r2SCAN+rVV10 run on La5AsTe4 (I4/mmm) (remark: metallic, and in good metals electrons carry most of the heat) finished: electronic thermal conductivity by Wiedemann Franz at 300 K (r2SCAN) = 22 W/(m K), bulk over shear modulus = 2.12, longitudinal sound speed = 3.96 km/s, transverse sound speed = 2.13 km/s, mean sound speed = 2.38 km/s, Debye temperature = 221 K, minimum lattice thermal conductivity = 0.45 W/(m K)
r2SCAN run on Li2ZnBr4 (Pnma) finished: elastic constant (C11) = 33.4 GPa, elastic constant (C12) = 13.5 GPa, elastic constant (C13) = 11.1 GPa, elastic constant (C22) = 33.2 GPa, elastic constant (C23) = 10.9 GPa, elastic constant (C33) = 53.3 GPa
r2SCAN run on Zn2AlCr3S8 (R-3m) finished: electron density of states mass = 0.76 m_e, effective density of conduction states at 300 K = 1.7e+19 per cm³, distance to the next conduction band of its spin = 0.32 eV, hole mass = 2.3 m_e, hole density of states mass = 4.1 m_e, effective density of valence states at 300 K = 2.1e+20 per cm³
r2SCAN run on La2Pd2Cu3 (C2/m) finished: interband ε2 (3 eV) = 12, interband ε2 (5 eV) = 6.1